Simulation summary

Compound  Symmetry  System  Theory  Remark  Result
gold copper gallium sulfide AuCu2GaS4  No. 1  -  HSE06 hybrid DFT  doubtful: it includes the strain energy of another functional's geometry  total energy with respect to the I-42m-ordered phase 1.575 meV atom⁻¹
TaGe  F-43m  -  MACE-MPA-0 (machine-learned potential)  -  volume per atom 24.2 A^3/atom
U3O8  Cmmm  +0.75% biaxial strain in the (010) plane  PBEsol+U  -  net magnetization 0.18 μ_B/atom
titanium niobium tantalum carbide TiNb2TaC4  No. 10  -  BEEF-vdW  -  volume per atom 11.0 A^3/atom
Si2CP4  Aea2  +1.8% shear strain between [010] and [100]  optB88-vdW  -  density of states N(E) averaged over approximately E_F ± 0.4 eV 0.136 states/eV per atom; strain energy per atom 0.075 meV atom⁻¹; shear stress τ 0.060 GPa
HfNi2Al5  I4/mmm  -  DFT (PBEsol)  -  heat of formation -0.57 eV atom⁻¹
Hf-Fe compound HfFe5  No. 216  -  DFT-LDA  -  volume per atom 12.0 A^3/atom
Be2Si2PAs3  No. 5  -  mTASK  -  threshold energy for strong absorption (10 per micrometer) 3.881 eV; 589 nm reflectivity 24.34 %; index of refraction at 589 nm 2.948; extinction coefficient k at 589 nm 0.001; index of refraction at 193 nm 2.536; extinction coefficient k at 193 nm 3.004
potassium barium platinum oxide KBa2PtO6  No. 123  -  DFT (PBEsol)  doubtful  density of states N(E) averaged over approximately E_F ± 0.2 eV 1.085 states/eV per atom
BiTiPbNaO6  No. 216  -  rMS-RPBEl  -  CBM effective mass 0.34 m0
vanadium gallium germanide VGaGe  No. 151  lattice fixed to that of VSiGe  MS1  -  calculated bandgap 0.00 eV
chalcopyrite silver gallium telluride  -  -  r2SCAN meta-GGA  -  CBM effective mass 0.08 m0
GaAlSSe2  No. 44  -  SG4  -  total energy with respect to the Pmm2-ordered phase 0.477 meV atom⁻¹
Mn2GeI6  No. 162  -  SOGGA11-X  -  largest local spin magnetic moment μ_spin 4.565 μ_B
MgHf3N  Pm-3m  -  DFT (PBEsol)  without LO-TO splitting  highest optical phonon frequency at Γ 549 cm⁻¹
ruthenium boride Ru2B3  No. 194  under 10 GPa  vdW-DF-cx  -  calculated bandgap 0.00 eV